Simulation summary

According to r2SCAN, a neutral V vacancy in K2VFCl4 (space group P4/mmm) (32-atom cell) has a maximum atomic displacement in the host lattice of 0.474 Å. According to r2SCAN, a neutral H interstitial in KCrSeTe (space group R3m) (28-atom cell) has a maximum atomic displacement in the host lattice of 0.259 Å.